PW91 predicts that TaTi3Si4 (Pmmm) (+4.5% biaxial strain in the (001) plane) has a density of states within about 0.2 eV of the Fermi energy of 0.611 states/eV per atom.
PBE+D3(BJ) predicts that CuZnMg (Imma) (uniaxially strained by +3.6% along [100]) has a density of states within about 0.2 eV of the Fermi energy of 0.240 states/eV per atom and an applied uniaxial stress (σ > 0 for tension) of 4.753 GPa.
DFT (LDA) predicts that tetragonal TiH<sub>2</sub> (-1% isotropic strain within the (110) plane) has a density of states within about 0.2 eV of the Fermi energy of 0.389 states/eV per atom, an average electron speed at the Fermi level of 2.360 10⁵ m/s, an E<sub>strained</sub> − E<sub>unstrained</sub> of -0.049 meV/atom and a mean in-plane stress σ<sub>∥</sub> (positive = tensile) of -0.807 GPa.
TPSS gives hexagonal close-packed Ru a density of states within about 0.2 eV of the Fermi energy of 0.767 states/eV per atom and an average electron speed at the Fermi level of 7.032 10⁵ m/s.
DFT (LDA) gives MoSiC<sub>2</sub> (P3m1) a density of states within about 0.2 eV of the Fermi energy of 0.441 states/eV per atom.
DFT (LDA) predicts that Ga<sub>2</sub>Th (P6/mmm) (+0.75% isotropic strain within the (0001) plane) has a density of states within about 0.2 eV of the Fermi energy of 0.224 states/eV per atom, an average electron speed at the Fermi level of 4.426 10⁵ m/s, an E<sub>strained</sub> − E<sub>unstrained</sub> of 1.408 meV/atom and a mean in-plane stress σ<sub>∥</sub> (positive = tensile) of 1.408 GPa.
DFT-PBE gives LaFe2P2 (I4/mmm) (+1.6% biaxial strain in the (001) plane) a density of states within about 0.2 eV of the Fermi energy of 0.689 states/eV per atom and a mean in-plane stress σ<sub>∥</sub> (positive = tensile) of 3.617 GPa.
TPSS gives TiMoC (P3m1) (+1% uniaxial strain along [0001]) a density of states within about 0.2 eV of the Fermi energy of 0.532 states/eV per atom and an average electron speed at the Fermi level of 1.981 10⁵ m/s.
GFN1-xTB (tight binding) predicts that GeSi<sub>4</sub>C (P3m1) (-2% isotropic strain within the (0001) plane) has a density of states within about 0.2 eV of the Fermi energy of 0.108 states/eV per atom, an E<sub>strained</sub> − E<sub>unstrained</sub> of 8.499 meV/atom and a mean in-plane stress σ<sub>∥</sub> (positive = tensile) of -3.609 GPa.
DFT (LDA) predicts that SnPd<sub>3</sub> (Pmmn) (constrained to the Ag<sub>3</sub>Sn lattice) has a density of states within about 0.2 eV of the Fermi energy of 0.447 states/eV per atom.
DFT-PBE predicts that TiWAl4 (F222) has a density of states within about 0.2 eV of the Fermi energy of 0.874 states/eV per atom, a spin polarisation in the vicinity of the Fermi level of 3.83 % and a highest spin moment of any atom of 0.415 μ_B.
DFT (r2SCAN) predicts that TaSe<sub>4</sub> (P4/mcc) has a density of states within about 0.2 eV of the Fermi energy of 0.234 states/eV per atom, a VRH shear modulus G of 39.35 GPa, a VRH Young's modulus of 95.74 GPa, an elastic stiffness coefficient c<sub>11</sub> of 126.6 GPa, an elastic stiffness coefficient c<sub>12</sub> of 29.09 GPa and an elastic stiffness coefficient c<sub>13</sub> of 12.59 GPa.
SCAN gives La2TiRuO6 (P4/mmm) (at 2 GPa) a density of states within about 0.2 eV of the Fermi energy of 0.254 states/eV per atom.
optB88-vdW gives MoHfN<sub>2</sub> (P-6m2) (+1% isotropic strain within the (11-20) plane) a density of states within about 0.2 eV of the Fermi energy of 0.650 states/eV per atom, an E<sub>strained</sub> − E<sub>unstrained</sub> of 3.552 meV/atom and a mean in-plane stress σ<sub>∥</sub> (positive = tensile) of 5.046 GPa.
DFT-PBE gives CdPbO3 (Pm-3m) (remark: doubtful) a density of states within about 0.2 eV of the Fermi energy of 0.116 states/eV per atom.
DFT-PBE gives PdNi (P-3m1) (uniaxially strained by -0.5% along [11-20]) a density of states within about 0.2 eV of the Fermi energy of 1.675 states/eV per atom, a spin polarisation in the vicinity of the Fermi level of -58.04 %, a highest spin moment of any atom of 0.761 μ_B, an E<sub>strained</sub> − E<sub>unstrained</sub> of 0.191 meV/atom and an applied uniaxial stress (σ > 0 for tension) of -0.954 GPa.
DFT-PBEsol gives CuAuHf<sub>2</sub>Si<sub>4</sub> (P-4m2) (+1.6% equibiaxial strain in (110), other strain components zero) a density of states within about 0.2 eV of the Fermi energy of 0.395 states/eV per atom and a mean in-plane stress σ<sub>∥</sub> (positive = tensile) of 5.113 GPa.
DFT-PBE predicts that Nb<sub>5</sub>C<sub>2</sub>N<sub>3</sub> (R-3m) (-0.5% isotropic strain within the (10-10) plane) (remark: doubtful) has a density of states within about 0.2 eV of the Fermi energy of 0.413 states/eV per atom.
LAK gives Al<sub>4</sub>Cu<sub>3</sub>Co (P3m1) a density of states within about 0.2 eV of the Fermi energy of 0.350 states/eV per atom, a spin polarisation in the vicinity of the Fermi level of -15.22 % and a highest spin moment of any atom of 1.738 μ_B.
MS2 gives Ta<sub>3</sub>PbC<sub>2</sub>Ge<sub>2</sub> (Cmm2) a density of states within about 0.2 eV of the Fermi energy of 0.597 states/eV per atom.
DFT-PBEsol gives L21 InAg<sub>2</sub>Tm a density of states within about 0.2 eV of the Fermi energy of 2.565 states/eV per atom, an average electron speed at the Fermi level of 1.333 10⁵ m/s, a spin polarisation in the vicinity of the Fermi level of -82.23 % and a highest spin moment of any atom of 1.358 μ_B.
WC gives NiCoFe<sub>2</sub> (Cm) (at 10 GPa) a density of states within about 0.2 eV of the Fermi energy of 1.000 states/eV per atom, an average electron speed at the Fermi level of 2.475 10⁵ m/s, a spin polarisation in the vicinity of the Fermi level of -39.16 % and a highest spin moment of any atom of 2.477 μ_B.
DFT-PBEsol gives Al<sub>8</sub>EuCa (Cmmm) (remark: doubtful) a density of states within about 0.2 eV of the Fermi energy of 0.295 states/eV per atom and a spin polarisation in the vicinity of the Fermi level of 5.88 %.
DFT (r2SCAN) gives Pt<sub>2</sub>Ir<sub>2</sub>GeSi<sub>3</sub> (Pm) (uniaxially strained by +2% along [100]) a density of states within about 0.2 eV of the Fermi energy of 0.148 states/eV per atom, an E<sub>strained</sub> − E<sub>unstrained</sub> of 6.026 meV/atom and an applied uniaxial stress (σ > 0 for tension) of 6.284 GPa.